Calculated properties

At the r2SCAN+rVV10 level, the reaction O-[C3H9Si]* + MoF6 → O-MoF5* + [C3H9Si]F at a full inhibitor layer of (dimethylamino)trimethylsilane (bound by SiMe3(NMe2) + H* → SiC3H9* + C2H7N; 2.8 per nm²) on amorphous SiO2 with 4.1 OH per nm² (1.45 nm² cell) (remark: not checked against measurements; one patch of a glass that a learned potential made; the slab has a lower form) shows an ETS − E(separated reactants) of 1.30 eV, an activation energy from the adsorbed state of 1.66 eV, an adsorbed-product state energy with respect to the isolated reactants of -0.53 eV and an energy of the separated products relative to the separated reactants of -0.23 eV.